ordered PbSe$_{0.25}$Te$_{0.75}$ (Cmmm); DFT (PBEsol); incompressibility 47 GPa